Computed values

amorphous HfAlSrOxNy (Hf:Al:Sr = 54:23:23, O:N = 50:50) by r²SCAN+rVV10 (remark: a learned potential made the glass) → Born effective charge averaged over Al atoms 2.73 e, Born effective charge averaged over Hf atoms 4.24 e, Born effective charge averaged over N atoms -2.92 e, Born effective charge averaged over O atoms -2.39 e, Born effective charge averaged over Sr atoms 2.62 e
amorphous La₀.₅₃Zr₀.₄Ge₀.₀₇O₁.₇₃₅ by r²SCAN+rVV10 (remark: a learned potential made the glass; this method failed its lab check; its conductivities tend to be low) → harmonic (Allen-Feldman) thermal conductivity at 100 K 0.413 W/m·K, harmonic (Allen-Feldman) thermal conductivity at 150 K 0.558 W/m·K, harmonic (Allen-Feldman) thermal conductivity at 200 K 0.657 W/m·K, harmonic (Allen-Feldman) thermal conductivity at 250 K 0.724 W/m·K, harmonic (Allen-Feldman) thermal conductivity at 400 K 0.823 W/m·K, harmonic (Allen-Feldman) thermal conductivity at 500 K 0.852 W/m·K
amorphous Co62B26Si12 by r2SCAN (remark: a learned potential made the glass) → constant-volume specific heat (harmonic approximation, 500 K) 0.541 J g⁻¹ K⁻¹, constant-volume specific heat (harmonic approximation, 600 K) 0.553 J g⁻¹ K⁻¹
amorphous silicon-nitrogen (42.9 at.% Si and 57.1 at.% N), C_N, mean over sites by r2SCAN (remark: the same calculation in HSE06 failed its lab check in oxides; a learned potential made the glass) → transition level ε(+/2+) measured from the VBM -0.45 eV, transition level ε(0/+) measured from the VBM 0.81 eV, transition level ε(-/0) measured from the VBM 1.13 eV, transition level ε(-/+) measured from the VBM 0.97 eV
amorphous Zn₀.₅₂In₀.₃₃Si₀.₁₅O₁.₃₁₅ by r²SCAN+rVV10 (remark: a learned potential made the glass) → optical dielectric constant 3.89, static dielectric constant (electronic + ionic) 13.7
amorphous Sb₀.₀₅Te₀.₂₂S₀.₇₃ by r²SCAN+rVV10 (remark: a learned potential made the glass) → static dielectric constant (electronic + ionic) 14.5
amorphous Sb₀.₄₉Te₀.₃₂S₀.₁₉ by r²SCAN+rVV10 (remark: a learned potential made the glass) → optical dielectric constant 17.9, static dielectric constant (electronic + ionic) 49.8
amorphous Zr₀.₆₃Hf₀.₃₇Ox by r²SCAN+rVV10 (remark: a learned potential made the glass) → constant-volume specific heat (harmonic approximation, 100 K) 0.145 J g⁻¹ K⁻¹, constant-volume specific heat (harmonic approximation, 150 K) 0.224 J g⁻¹ K⁻¹, constant-volume specific heat (harmonic approximation, 200 K) 0.286 J g⁻¹ K⁻¹, constant-volume specific heat (harmonic approximation, 250 K) 0.332 J g⁻¹ K⁻¹, constant-volume specific heat (harmonic approximation, 300 K) 0.365 J g⁻¹ K⁻¹, constant-volume specific heat (harmonic approximation, 400 K) 0.407 J g⁻¹ K⁻¹
amorphous Si11Sb8Se81 by r²SCAN+D3 (remark: a learned potential made the glass) → ΔE_form -0.120 eV per atom
amorphous Ge₀.₁₆Si₀.₀₉As₀.₂₂Se₀.₃₂₉S₀.₂₀₁ by HSE06 (remark: a learned potential made the glass) → calculated Eg (without band tails) 2.214 eV
amorphous Ta2O5, P on Ta's site, mean over sites by HSE06 (remark: this method missed its lab check; a learned potential made the glass) → vertical level position in the gap measured from EV, charge change -2 to -1 1.30 eV, EC − Et, vertical transition -2 → -1 3.59 eV
amorphous Al₀.₇₂Ti₀.₁₅Te₀.₁₃O₁.₆₄ by r²SCAN+rVV10 (remark: a learned potential made the glass; this method failed its lab check; its conductivities tend to be low) → diffuson thermal conductivity (Allen-Feldman) at 300 K 1.14 W/m·K, coefficient of thermal diffusivity at 300 K 0.479 mm²/s